Simulation summary

## Bi2InTe2Se2Cl (Cm)
MS-PBEl results
remark: doubtful: it includes the strain energy of another functional's geometry
energy of mixing from Bi2InSe4Cl and Bi2InTe4Cl in the C2/m structure: 19.08 meV/atom

## cesium magnesium silver sulfide CsMgAgS2 (Cmme), -3% biaxial strain in the (010) plane
HSE results
lattice constant a: 6.100 Å
lattice constant b: 14.64 Å
lattice constant c: 6.075 Å
density: 4.031 g/cm³
mean distance to the nearest neighbour: 2.622 Å
shortest distance from S to its first shell of neighbours: 2.369 Å